compound; case; functional; remark; Q_Bader of Al (ground state) [e]; Bader charge of Al with the core hole (hole charge included) [e]
clean a-Al2O3 slab; "surface Al atom (bonded to 3 O, and to C of the adsorbate; level with the adsorbate-free surface's top heavy atom) beside reacted SiMe3(NMe2) (split into C4H12NSi (on Al and O) and CH3 (on Al)), coverage 0.90 per nm²"; r2SCAN on r2SCAN+rVV10 geometries; "one small patch, and a learned potential made the glass; other products may be lower"; 2.43; 2.78
clean AlN(10-10) surface; "surface Al atom (bonded to 3 N, and to N of the adsorbate; level with the adsorbate-free surface's top heavy atom) beside intact adsorbed SiH3(NiPr2), coverage 1.08 per nm²"; r2SCAN on r2SCAN+rVV10 geometries; at best metastable, as a reacted form is lower; 2.38; 2.59